{"formula": "Hg5S2Te3", "sg": "I-4m2", "xc": "DFT (PBEsol)", "heat of formation [eV per atom]": -0.13}